1. MoRh [P4/mmm, No. 123]: LDA electronic DOS in a window of about ±0.2 eV centered on the Fermi energy 0.545 states/eV per atom, average Fermi velocity 6.981 10⁵ m/s
2. HfGe2 [P6222], (0001) surface, 7.0 Å film: PBEsol work function 3.9 eV
3. MgZn2Hg2Se2Te3 [P1, No. 1]: EV93 electron effective mass m* 0.10 mₑ
4. Li2FeSiO4 [Pmn21], Cu substituting for Fe, 1 in 4: optB88-vdW (remark: doubtful) calculated maximum gap around the Fermi energy 0.319 eV
5. Ti3Nb3C2N4 [Pm], neutral C vacancy (next to 4 Nb and 2 Ti), 24-atom cell: r2SCAN electronic DOS in a window of about ±0.4 eV centered on the Fermi energy 0.383 states/eV per atom
6. Ba2SrFe3O9 [P-3m1, No. 164]: PET-OMat-S (machine-learned potential) compression modulus 119 GPa
7. PuB2C [R-3m, No. 166]: SOGGA ΔE_f -0.5 eV per atom
8. (10-10) Co4ZnGa3 surface [R-3m, No. 166], 3.5 Å thick layer: PBEsol average nearest-neighbour interatomic distance 2.332 Å, slab thickness between the outermost nuclei 4.064 Å, smallest interatomic separation 2.288 Å
9. PbBiO2Cl [Cmcm], (110) surface, 5.1 Å film: HSE06 E_vac − E_CBM 2.1 eV
10. zinc-blende CdS [F-43m]: DD-PBE0 calculated maximum gap around the Fermi energy 2.078 eV, calculated HOMO-LUMO gap 2.078 eV; vs measured: band gap 2.4 eV (zincblende, 300 K, direct)
11. TaTe2H [R3m], Bi substituting for Te (site 2 of 2), 1 in 32: r2SCAN+D3(BJ) a-axis length 3.584 Å, avg. dopant–NN distance (6 neighbors) 2.962 Å, lattice volume change on a per-atom basis 0.262 %
12. Ti3NbGe8 [C222]: r2SCAN a-axis length 8.634 Å, cell parameter along the b axis 8.784 Å, length of lattice vector c 5.032 Å